Calculated properties

gaseous SnCl3(OtBu), name: (tert-butoxo)trichlorotin
functional: binary-encounter-Bethe (BEB) theory on Hartree-Fock orbitals with an ωB97M-V threshold
remark: this method missed its lab check
peak total electron-impact ionization cross section: 23.1 Å²

initially bare rutile TiO2(110), after replacing 7.8 O per nm² by S, cell area 1.15 nm²
functional: rev-vdW-DF2//r²SCAN+rVV10
remark: sensitive to the slab's thickness
shift of the vacuum level from the unmodified surface (against the potential deep in the slab): 0.47 eV